Simulation summary

According to r²SCAN+rVV10, magnesium- and titanium-codoped wurtzite AlN, with 8.33% and 8.33% of cation sites occupied, respectively ((0001) layer under equibiaxial strain of -1%, one Al40Mg4Ti4N48 special quasi-random cell, domain-wall-free polarity inversion through the h-BN-like layered structure) (remark: this method missed its lab check; real films switch at far lower fields) has an E_c (intrinsic, max. path slope, forward) of 35.0 MV/cm and an intrinsic switching field from the maximum slope of the energy path, backward of 33.8 MV/cm.
According to DFT (PBEsol), Al- and W-codoped o-HfO2 (Pca2₁), Al at 12.5% and W at 6.25% of the cation sublattice (stress-free, single Hf26Al4W2O64 special quasirandom structure, collective polarization reversal through the Pbcm intermediate with oxygen crossing the cation planes) (remark: the same calculation in r2SCAN+rVV10 missed its lab check; real films switch at far lower fields) has an E_c (intrinsic, max. path slope, forward) of 17.7 MV/cm and an intrinsic switching field from the maximum slope of the energy path, backward of 16.2 MV/cm.
At the r²SCAN+rVV10 level, beryllium- and titanium-codoped wurtzite GaN, with 8.33% and 8.33% of cation sites occupied, respectively (zero stress, single Ga40Be4Ti4N48 SQS, homogeneous polarization switching via the nonpolar h-BN-like phase) (remark: this method missed its lab check; real films switch at far lower fields) shows an E_c (intrinsic, max. path slope, forward) of 31.0 MV/cm and an intrinsic switching field from the maximum slope of the energy path, backward of 29.9 MV/cm.
At the DFT (PBEsol) level, Ba- and Mo-codoped o-HfO2 (Pca2₁), Ba at 6.25% and Mo at 6.25% of the cation sublattice (stress-free, single Hf28Ba2Mo2O64 special quasirandom structure, collective polarization reversal through the Pbcm intermediate with oxygen crossing the cation planes) (remark: the same calculation in r2SCAN+rVV10 missed its lab check; real films switch at far lower fields) shows an E_c (intrinsic, max. path slope, forward) of 16.1 MV/cm and an intrinsic switching field from the maximum slope of the energy path, backward of 15.1 MV/cm.
At the r2SCAN meta-GGA level, magnesium- and hafnium-codoped wurtzite GaN, with 16.7% and 16.7% of cation sites occupied, respectively ((0001) layer under equibiaxial strain of +2%, one Ga32Mg8Hf8N48 special quasi-random cell, domain-wall-free polarity inversion through the h-BN-like layered structure) (remark: the same calculation in r2SCAN+rVV10 missed its lab check; real films switch at far lower fields) shows an E_c (intrinsic, max. path slope, forward) of 21.2 MV/cm and an intrinsic switching field from the maximum slope of the energy path, backward of 21.3 MV/cm.
According to r2SCAN meta-GGA, polar orthorhombic (Pca21) ZrO2 with Ga on 6.25% of the cation sites and compensating vacancies on 1.56% of the O sites ((001) film with ε_xx = ε_yy = -2% in the film plane, one Zr30Ga2O63 SQS supercell, homogeneous reversal via space group Pbcm, O atoms traversing the cation planes) (remark: the same calculation in r2SCAN+rVV10 missed its lab check; real films switch at far lower fields) has an E_c (intrinsic, max. path slope, forward) of 14.1 MV/cm and an intrinsic switching field from the maximum slope of the energy path, backward of 11.2 MV/cm.
At the r2SCAN meta-GGA level, polar orthorhombic (Pca21) Hf0.25Zr0.75O2 with Ba on 3.12% of the cation sites and compensating vacancies on 1.56% of the O sites (stress-free, one quasi-random Zr24Hf7BaO63 cell, uniform polarization reversal with the polar and spacer layers swapping roles) (remark: the same calculation in r2SCAN+rVV10 missed its lab check; real films switch at far lower fields) shows an E_c (intrinsic, max. path slope, forward) of 10.6 MV/cm and an intrinsic switching field from the maximum slope of the energy path, backward of 9.4 MV/cm.
At the r2SCAN meta-GGA level, wurtzite GaN with Be on 8.33% of the cation sites and Zr on 8.33% of the cation sites (stress-free, one quasi-random Ga40Be4Zr4N48 cell, uniform polarization reversal through the layered hexagonal structure) (remark: the same calculation in r2SCAN+rVV10 missed its lab check; real films switch at far lower fields) shows an E_c (intrinsic, max. path slope, forward) of 29.5 MV/cm and an intrinsic switching field from the maximum slope of the energy path, backward of 29.9 MV/cm.
At the DFT (PBEsol) level, polar orthorhombic (Pca21) ZrO2 with Y on 3.12% of the cation sites and H on 1.56% of the anion sites (stress-free, one quasi-random Zr31YO63H cell, uniform polarization reversal with the polar and spacer layers swapping roles) (remark: the same calculation in r2SCAN+rVV10 missed its lab check; real films switch at far lower fields) shows an E_c (intrinsic, max. path slope, forward) of 9.6 MV/cm and an intrinsic switching field from the maximum slope of the energy path, backward of 9.3 MV/cm.
At the DFT (PBEsol) level, polar orthorhombic (Pca21) ZrO2 with Er on 6.25% of the cation sites and compensating vacancies on 1.56% of the O sites (film orientation (001), biaxial strain -2%, one Zr30Er2O63 SQS, switching path: uniform, polar ↔ spacer layer swap) (remark: the same calculation in r2SCAN+rVV10 missed its lab check; real films switch at far lower fields) shows an E_c (intrinsic, max. path slope, forward) of 7.9 MV/cm and an intrinsic switching field from the maximum slope of the energy path, backward of 6.0 MV/cm.
At the r²SCAN+rVV10 level, polar orthorhombic (Pca21) HfO2 with Er on 6.25% of the cation sites and compensating vacancies on 1.56% of the O sites ((001) film with ε_xx = ε_yy = 0% in the film plane, one Hf30Er2O63 SQS supercell, homogeneous reversal via space group Pbcm, O atoms traversing the cation planes) (remark: this method missed its lab check; real films switch at far lower fields) shows an E_c (intrinsic, max. path slope, forward) of 18.9 MV/cm and an intrinsic switching field from the maximum slope of the energy path, backward of 18.3 MV/cm.
At the r²SCAN+rVV10 level, ferroelectric orthorhombic (Pca2_1) Hf0.5Zr0.5O2 with 1.56% uncompensated oxygen vacancies (per O site) (film orientation (111), biaxial strain 0%, one Hf16Zr16O63 SQS, switching path: uniform, polar ↔ spacer layer swap) (remark: this method missed its lab check; real films switch at far lower fields) shows an E_c (intrinsic, max. path slope, forward) of 14.8 MV/cm and an intrinsic switching field from the maximum slope of the energy path, backward of 12.2 MV/cm.
According to r²SCAN+rVV10, Al- and Mo-codoped o-Hf0.5Zr0.5O2 (Pca2₁), Al at 12.5% and Mo at 6.25% of the cation sublattice (zero external stress, one special quasi-random Hf13Zr13Al4Mo2O64 cell, domain-wall-free switching with interchange of the spacer and polar layers) (remark: this method missed its lab check; another path to the same state is lower; real films switch at far lower fields) has an E_c (intrinsic, max. path slope, forward) of 5.4 MV/cm and an intrinsic switching field from the maximum slope of the energy path, backward of 8.1 MV/cm.
According to DFT-LDA, La- and V-codoped o-ZrO2 (Pca2₁), La at 3.12% and V at 3.12% of the cation sublattice (zero external stress, one special quasi-random Zr30LaVO64 cell, domain-wall-free switching with interchange of the spacer and polar layers) (remark: the same calculation in r2SCAN+rVV10 missed its lab check; real films switch at far lower fields) has an E_c (intrinsic, max. path slope, forward) of 6.6 MV/cm and an intrinsic switching field from the maximum slope of the energy path, backward of 7.5 MV/cm.
According to r²SCAN+rVV10, Al- and W-codoped o-Hf0.5Zr0.5O2 (Pca2₁), Al at 6.25% and W at 3.12% of the cation sublattice (zero external stress, one special quasi-random Zr15Hf14Al2WO64 cell, domain-wall-free switching with interchange of the spacer and polar layers) (remark: this method missed its lab check; another path to the same state is lower; real films switch at far lower fields) has an E_c (intrinsic, max. path slope, forward) of 9.7 MV/cm and an intrinsic switching field from the maximum slope of the energy path, backward of 9.4 MV/cm.
At the r2SCAN meta-GGA level, polar orthorhombic (Pca21) Hf0.5Zr0.5O2 with Mg on 6.25% of the cation sites and compensating vacancies on 3.12% of the O sites ((111) film with ε_xx = ε_yy = +2% in the film plane, one Hf15Zr15Mg2O62 SQS supercell, homogeneous reversal via space group Pbcm, O atoms traversing the cation planes) (remark: the same calculation in r2SCAN+rVV10 missed its lab check; real films switch at far lower fields) shows an E_c (intrinsic, max. path slope, forward) of 22.0 MV/cm and an intrinsic switching field from the maximum slope of the energy path, backward of 16.3 MV/cm.